Computed values

Q: What does PET-OMat-S (machine-learned potential) give for monoclinic Nb2AsP [Pc, #7] (biaxially strained by -1.5% in the (001) plane)?
A: The strain-induced change in total energy is 7.467 meV atom⁻¹ and the average in-plane stress (σxx + σyy)/2 (tensile > 0) is -4.805 GPa.